Computed values

crystal & symmetry & method & remark & result \\
\hline
MoRu$_{4}$Co & P$\bar{6}$m2, No. 187 & PET-OMat-S (machine-learned potential) & - & VRH shear modulus G 128.2 GPa; VRH Young's modulus 329.5 GPa; stiffness matrix element C11 420.7 GPa; stiffness matrix element C12 178.4 GPa; stiffness matrix element C13 155.3 GPa; stiffness matrix element C33 479.0 GPa \\
Ba2LiAg3InGe3 & P-4m2 & PET-OMat-S (machine-learned potential) & - & VRH shear modulus G 18.52 GPa; VRH Young's modulus 49.07 GPa; stiffness matrix element C11 72.13 GPa; stiffness matrix element C12 23.84 GPa; stiffness matrix element C13 41.60 GPa; stiffness matrix element C33 63.82 GPa \\
SrGeF$_{6}$ & Fm$\bar{3}$m, No. 225 & PBEsol & - & VRH shear modulus G 20.69 GPa; VRH Young's modulus 55.03 GPa; stiffness matrix element C11 140.4 GPa; stiffness matrix element C12 10.62 GPa; stiffness matrix element C44 7.17 GPa \\
CuNiZn$_{2}$Si & P2/m, No. 10 & PBEsol & - & VRH shear modulus G 71.68 GPa; VRH Young's modulus 183.1 GPa; largest normal-mode wavenumber at the simulation cell's Brillouin-zone center 390.7 1/cm; ν (Hill average) 0.278; polycrystalline longitudinal elastic wave velocity v$_{l}$ 5.726 km s⁻¹; polycrystalline transverse sound velocity 3.178 km s⁻¹ \\
Mg$_{8}$SiGe$_{3}$ & Pm$\bar{3}$m, No. 221 & PET-OMat-S (machine-learned potential) & - & VRH shear modulus G 40.32 GPa; VRH Young's modulus 97.52 GPa; largest normal-mode wavenumber at the simulation cell's Brillouin-zone center 314.4 1/cm; enthalpy of mixing ΔH$_{mix}$ from the Fm$\bar{3}$m end members Mg$_{2}$Ge and Mg$_{2}$Si -0.470 meV per atom; ν (Hill average) 0.209; polycrystalline longitudinal elastic wave velocity v$_{l}$ 6.266 km s⁻¹ \\
SnGeSSe$_{3}$ & Cm, No. 8 & PET-MAD-S 1.6+D3(BJ) (machine-learned potential) & - & VRH shear modulus G 18.49 GPa; VRH Young's modulus 47.71 GPa; ν (Hill average) 0.290 \\
Ba$_{4}$Cu$_{2}$Au & C2/m, No. 12 & PET-OMat-S (machine-learned potential) & - & VRH shear modulus G 7.53 GPa; VRH Young's modulus 19.67 GPa; largest normal-mode wavenumber at the simulation cell's Brillouin-zone center 115.7 1/cm; ν (Hill average) 0.306; polycrystalline longitudinal elastic wave velocity v$_{l}$ 2.273 km s⁻¹; polycrystalline transverse sound velocity 1.200 km s⁻¹ \\
BaTeSe$_{2}$ & C2/c, No. 15 & PBEsol & - & VRH shear modulus G 14.70 GPa; VRH Young's modulus 36.38 GPa; ν (Hill average) 0.238; polycrystalline longitudinal elastic wave velocity v$_{l}$ 2.686 km s⁻¹; polycrystalline transverse sound velocity 1.575 km s⁻¹; Debye temperature Θ$_{D}$ from the average sound velocity 168.0 K \\
La$_{3}$BiO$_{3}$ & C2/m, No. 12 & PBEsol & - & VRH shear modulus G 34.66 GPa; VRH Young's modulus 91.46 GPa; ν (Hill average) 0.319 \\
MgZn$_{5}$Ge$_{3}$O$_{12}$ & P1, No. 1 & rigid-ion Morse (force field) & - & VRH shear modulus G 31.72 GPa; VRH Young's modulus 87.58 GPa; largest normal-mode wavenumber at the simulation cell's Brillouin-zone center 883.2 1/cm; enthalpy of mixing ΔH$_{mix}$ from the R$\bar{3}$ end members Zn$_{2}$GeO$_{4}$ and Mg$_{2}$GeO$_{4}$ 0.064 meV per atom; ν (Hill average) 0.381; polycrystalline longitudinal elastic wave velocity v$_{l}$ 6.025 km s⁻¹ \\
CaLa$_{4}$Y & P4/mmm, No. 123 & PET-MAD-S 1.6 (machine-learned potential) & - & VRH shear modulus G 7.67 GPa; VRH Young's modulus 20.68 GPa; stiffness matrix element C11 43.87 GPa; stiffness matrix element C12 9.68 GPa; stiffness matrix element C13 20.71 GPa; stiffness matrix element C33 22.16 GPa \\
Ta$_{5}$WSn$_{2}$ & P$\bar{4}$m2, No. 115 & MACE-MPA-0 (machine-learned potential) & - & VRH shear modulus G 71.59 GPa; VRH Young's modulus 192.9 GPa; largest normal-mode wavenumber at the simulation cell's Brillouin-zone center 153.2 1/cm; enthalpy of mixing ΔH$_{mix}$ from the Pm$\bar{3}$n end members W$_{3}$Sn and Ta$_{3}$Sn -41.86 meV per atom; ν (Hill average) 0.347; polycrystalline longitudinal elastic wave velocity v$_{l}$ 4.499 km s⁻¹ \\
CaFePN & P4/nmm, No. 129 & MACE-MPA-0 (machine-learned potential) & - & VRH shear modulus G 81.19 GPa; VRH Young's modulus 206.6 GPa; stiffness matrix element C11 220.5 GPa; stiffness matrix element C12 105.6 GPa; stiffness matrix element C13 99.06 GPa; stiffness matrix element C33 333.3 GPa \\
LiRuO$_{3}$ & P2$_{1}$/m, No. 11 & MACE-MPA-0 (machine-learned potential) & doubtful: it relaxed to a cell whose proportions differ from the given one's by over 8% & VRH shear modulus G 20.66 GPa; VRH Young's modulus 56.13 GPa; ν (Hill average) 0.358; polycrystalline longitudinal elastic wave velocity v$_{l}$ 4.772 km s⁻¹; polycrystalline transverse sound velocity 2.242 km s⁻¹; Debye temperature Θ$_{D}$ from the average sound velocity 322.8 K \\
Co5Pt2 & C2/m & MACE-MPA-0 (machine-learned potential) & - & VRH shear modulus G 107.9 GPa; VRH Young's modulus 279.2 GPa; ν (Hill average) 0.294; polycrystalline longitudinal elastic wave velocity v$_{l}$ 5.328 km s⁻¹; polycrystalline transverse sound velocity 2.878 km s⁻¹; Debye temperature Θ$_{D}$ from the average sound velocity 412.4 K \\
Y$_{3}$Al$_{3}$In$_{2}$N$_{8}$ & P2/m, No. 10 & PBEsol & - & VRH shear modulus G 70.29 GPa; VRH Young's modulus 185.2 GPa; ν (Hill average) 0.318; polycrystalline longitudinal elastic wave velocity v$_{l}$ 6.658 km s⁻¹; polycrystalline transverse sound velocity 3.441 km s⁻¹; Debye temperature Θ$_{D}$ from the average sound velocity 500.2 K \\
CdZn$_{2}$S$_{2}$Te & P3m1, No. 156 & PBEsol & - & VRH shear modulus G 23.70 GPa; VRH Young's modulus 62.87 GPa; stiffness matrix element C11 96.74 GPa; stiffness matrix element C12 42.72 GPa; stiffness matrix element C13 39.03 GPa \\
Co$_{5}$GaBC & Imm2, No. 44 & r2SCAN & doubtful & VRH shear modulus G 90.32 GPa; VRH Young's modulus 235.8 GPa; enthalpy of mixing ΔH$_{mix}$ from the Immm end members Co$_{5}$GaB$_{2}$ and Co$_{5}$GaC$_{2}$ 7.145 meV per atom; ν (Hill average) 0.305; polycrystalline longitudinal elastic wave velocity v$_{l}$ 6.235 km s⁻¹; polycrystalline transverse sound velocity 3.302 km s⁻¹ \\
Ba$_{3}$SrIr$_{2}$O$_{9}$ & P$\bar{3}$m1, No. 164 & MACE-MPA-0 (machine-learned potential) & - & VRH shear modulus G 42.58 GPa; VRH Young's modulus 108.3 GPa; stiffness matrix element C11 141.6 GPa; stiffness matrix element C12 55.66 GPa; stiffness matrix element C13 53.00 GPa; stiffness matrix element C33 110.4 GPa \\
Sr3Ni & P6322 & PBEsol & - & VRH shear modulus G 12.14 GPa; VRH Young's modulus 30.13 GPa; stiffness matrix element C11 34.61 GPa; stiffness matrix element C12 11.39 GPa; stiffness matrix element C13 10.84 GPa; stiffness matrix element C33 39.30 GPa \\
BaSrSI2 & P1 & PET-OMAD-S+D3(BJ) (machine-learned potential) & - & VRH shear modulus G 10.56 GPa; VRH Young's modulus 27.41 GPa; largest normal-mode wavenumber at the simulation cell's Brillouin-zone center 210.3 1/cm; enthalpy of mixing ΔH$_{mix}$ from the R$\bar{3}$m end members Sr$_{2}$SI$_{2}$ and Ba$_{2}$SI$_{2}$ 6.289 meV per atom; ν (Hill average) 0.298 \\
Ca10LiIn & P-1 & PET-OMat-S (machine-learned potential) & - & VRH shear modulus G 8.50 GPa; VRH Young's modulus 22.04 GPa; largest normal-mode wavenumber at the simulation cell's Brillouin-zone center 249.0 1/cm; enthalpy of mixing ΔH$_{mix}$ from the C2/m end members Ca$_{5}$In and Ca$_{5}$Li -0.731 meV per atom; ν (Hill average) 0.296; polycrystalline longitudinal elastic wave velocity v$_{l}$ 3.943 km s⁻¹ \\
Cs$_{2}$Mg$_{2}$KTlTe$_{4}$ & Cm, No. 8 & r2SCAN & - & VRH shear modulus G 6.23 GPa; VRH Young's modulus 16.10 GPa; ν (Hill average) 0.293; polycrystalline longitudinal elastic wave velocity v$_{l}$ 2.244 km s⁻¹; polycrystalline transverse sound velocity 1.214 km s⁻¹; Debye temperature Θ$_{D}$ from the average sound velocity 116.1 K \\
Au$_{6}$Ag$_{5}$Cu & Immm, No. 71 & EAM (force field) & - & VRH shear modulus G 35.73 GPa; VRH Young's modulus 98.92 GPa; ν (Hill average) 0.384; polycrystalline longitudinal elastic wave velocity v$_{l}$ 3.553 km s⁻¹; polycrystalline transverse sound velocity 1.540 km s⁻¹; Debye temperature Θ$_{D}$ from the average sound velocity 203.9 K \\
MgSc$_{2}$Zn & P4mm, No. 99 & PET-OMAD-S (machine-learned potential) & - & VRH shear modulus G 34.97 GPa; VRH Young's modulus 85.52 GPa; stiffness matrix element C11 88.49 GPa; stiffness matrix element C12 20.70 GPa; stiffness matrix element C13 41.49 GPa; stiffness matrix element C33 79.58 GPa \\
CoCu$_{3}$Al & I4mm, No. 107 & SevenNet-0 (machine-learned potential) & doubtful: it relaxed to a cell whose proportions differ from the given one's by over 8% & VRH shear modulus G 42.84 GPa; VRH Young's modulus 117.2 GPa; stiffness matrix element C11 208.7 GPa; stiffness matrix element C12 102.7 GPa; stiffness matrix element C13 134.7 GPa; stiffness matrix element C33 170.8 GPa \\
Au$_{3}$InSbBi & P2$_{1}$/m, No. 11 & PET-OMAD-S (machine-learned potential) & doubtful: it relaxed to a cell whose proportions differ from the given one's by over 8% & VRH shear modulus G 17.74 GPa; VRH Young's modulus 49.44 GPa; ν (Hill average) 0.394; polycrystalline longitudinal elastic wave velocity v$_{l}$ 2.792 km s⁻¹; polycrystalline transverse sound velocity 1.169 km s⁻¹; Debye temperature Θ$_{D}$ from the average sound velocity 140.3 K \\
Hf$_{5}$Zn & P4/mmm, No. 123 & MACE-MPA-0 (machine-learned potential) & - & VRH shear modulus G 40.51 GPa; VRH Young's modulus 108.6 GPa; stiffness matrix element C11 168.7 GPa; stiffness matrix element C12 67.67 GPa; stiffness matrix element C13 103.4 GPa; stiffness matrix element C33 131.6 GPa \\
NiZn5 & Amm2 & SevenNet-l3i5 (machine-learned potential) & - & VRH shear modulus G 20.68 GPa; VRH Young's modulus 58.11 GPa; ν (Hill average) 0.405; polycrystalline longitudinal elastic wave velocity v$_{l}$ 4.071 km s⁻¹; polycrystalline transverse sound velocity 1.628 km s⁻¹; Debye temperature Θ$_{D}$ from the average sound velocity 229.6 K \\
ZnAlGaSe4 & Imma & GAM & - & VRH shear modulus G 24.97 GPa; VRH Young's modulus 64.76 GPa; largest normal-mode wavenumber at the simulation cell's Brillouin-zone center 306.5 1/cm; enthalpy of mixing ΔH$_{mix}$ from the Fd$\bar{3}$m end members ZnGa$_{2}$Se$_{4}$ and ZnAl$_{2}$Se$_{4}$ 2.524 meV per atom; ν (Hill average) 0.296; polycrystalline longitudinal elastic wave velocity v$_{l}$ 4.204 km s⁻¹ \\
BaSr$_{3}$Ir$_{8}$Cu$_{2}$Sb$_{6}$ & Fmm2, No. 42 & PET-OMat-S (machine-learned potential) & - & VRH shear modulus G 37.68 GPa; VRH Young's modulus 101.4 GPa; largest normal-mode wavenumber at the simulation cell's Brillouin-zone center 212.8 1/cm; enthalpy of mixing ΔH$_{mix}$ from the P$\bar{4}$m2 end members Sr$_{2}$Ir$_{4}$CuSb$_{3}$ and Ba$_{2}$Ir$_{4}$CuSb$_{3}$ 1.525 meV per atom; ν (Hill average) 0.346; polycrystalline longitudinal elastic wave velocity v$_{l}$ 3.858 km s⁻¹ \\
Mg$_{4}$In$_{5}$Ga & P4/mmm, No. 123 & PET-OMat-S (machine-learned potential) & - & VRH shear modulus G 4.78 GPa; VRH Young's modulus 13.75 GPa; stiffness matrix element C11 49.03 GPa; stiffness matrix element C12 29.83 GPa; stiffness matrix element C13 34.13 GPa; stiffness matrix element C33 46.29 GPa \\